{"compound": "hexagonal Ru", "space_group": "P63/mmc", "system": "hop of a single Pt impurity into an adjacent Ru vacancy, jump vector (1, 1, 0) in fractional coordinates, jump length 2.7 Å", "method": "RPBE + a wind-force scattering model", "remark": "the same calculation in r2SCAN missed its lab check; its sign is often wrong in transition metals", "electromigration wind-force coefficient K, Z*_wind × ρ, with j parallel to the jump vector (negative = force in the direction of electron flow) [μΩ·cm]": -25}
{"compound": "cubic W", "space_group": "Im-3m", "system": "hop of a single Zr impurity into an adjacent W vacancy, jump vector (0.5, 0.5, 0.5) in fractional coordinates, jump length 2.74 Å", "method": "r2SCAN + a wind-force scattering model", "remark": "this method missed its lab check; its sign is often wrong in transition metals", "electromigration wind-force coefficient K, Z*_wind × ρ, with j parallel to the jump vector (negative = force in the direction of electron flow) [μΩ·cm]": 42}